Simulation summary

LiAgGeO3 [P212121]
functional: optPBE-vdW
E_form: -1.54 eV/atom